First-principles data

| Crystal | Case | Functional | Remark | E_B(O 1s) (adsorbate-free surface E_vac = 0, calibrated to one experimental line) [eV] | Oxygen 1s core-electron binding energy shift (ΔCEBE) from the same level in the substrate [eV] |
|---|---|---|---|---|---|
| hydroxylated monoclinic HfO2(001), with 7.6 bridging OH per nm² | surface O atom (bonded to 2 Hf, and to Hf of the adsorbate; 0.5 Å below the adsorbate-free surface's top heavy atom; one of 2 alike) beside the adsorbed product of the step O-H* + (O)2HfCl2* → (O)3HfCl* + HCl (earlier: HfCl4 binds at O-H and loses Cl as HCl, then the grafted group loses Cl as HCl to another O-H), coverage 0.95 per nm² | PBEsol ΔSCF on r2SCAN+rVV10 geometries | its lab check passed, but had no case like this; the product may have lower forms | 535.40 | 0.00 |